DFT results

According to LAK on r2SCAN geometries, an O atom (bonded to 1 In and 3 Zn; 3.82 Å from the defect) at interstitial H (charge -1; as H on metal; nearest metals Ga at 1.8 Å, Zn at 1.8 Å, Zn at 2.0 Å, Ga at 2.7 Å and In at 3.5 Å) in amorphous InGaZnO4 (cooled at 270 K/ps) (remark: such values missed their lab check; a learned potential made the glass; usually not the lowest form at this charge) has a ¹⁷O NMR quadrupolar coupling parameter C_Q of -4.55 MHz.